| compound | symmetry | case | functional | remark | isotropic ¹¹⁵In hyperfine coupling a [MHz] | axial ¹¹⁵In hyperfine coupling b (A∥ = a + 2b) [MHz] |
|---|---|---|---|---|---|---|
| InGaZnO₄ (IGZO) | P2/m | complex formed by a F interstitial and a F interstitial, Ga and Zn ordered in rows, charge -1, spin 1/2, about Cs symmetry, nucleus: In with 6 O at 2.14 to 2.24 Å, 3.12 Å from the atom with the most spin | DD-PBE0 on HSE06 geometries | this charge is never the stable one; the isotropic part lacks core polarization | -16.8 | -0.61 |
| cubic indium(III) oxide | - | Ca-for-In substitution, charge +1, spin 1, on the In site with 6 O at a mean 2.18 Å, about Ci symmetry, nucleus: In with 6 O at 2.14 to 2.20 Å, 2.15 Å from the atom with the most spin, mean of 2 alike | DD-PBE0 on HSE06 geometries | a lower, rearranged state exists; the isotropic part lacks core polarization | -76.8 | -1.97 |